Computed values

## Al0.4375Ga0.5625As/MgS0.5625Se0.4375 on Al0.375Ga0.625As(110)
HSE06 + spin-orbit coupling results
remark: this method failed a lab check: barrier for electrons
conduction-band edge of MgS$_{0.5625}$Se$_{0.4375}$ above that of Al$_{0.4375}$Ga$_{0.5625}$As: -0.0765 eV

## CdSe/InAs on GaSb(110)
HSE06 + spin-orbit coupling results
remark: this method failed a lab check: barrier for electrons
conduction-band edge of InAs above that of CdSe: -0.311 eV

## junction between In$_{0.1875}$Al$_{0.6875}$Ga$_{0.125}$N and GaN on GaN(10$\bar{1}$0)
HSE06 + spin-orbit coupling results
conduction-band edge of GaN above that of In$_{0.1875}$Al$_{0.6875}$Ga$_{0.125}$N: -0.178 eV
calculated energy gap of In$_{0.1875}$Al$_{0.6875}$Ga$_{0.125}$N: 3.73 eV
calculated energy gap of GaN: 3.22 eV

## β-Ga2O3/β-AlGaO3 on β-Al0.75Ga1.25O3(010)
a dielectric-dependent hybrid + spin-orbit coupling results
conduction-band edge of β-AlGaO$_{3}$ above that of β-Ga$_{2}$O$_{3}$: 1.13 eV
calculated energy gap of β-Ga$_{2}$O$_{3}$: 5.20 eV
calculated energy gap of β-AlGaO$_{3}$: 6.34 eV